Calculated properties

ordered Ga$_{0.625}$Al$_{0.375}$N in Cm, Cm atomic arrangement with 58% mixed pairs; GLLB-SC; calculated smallest direct gap 4.354 eV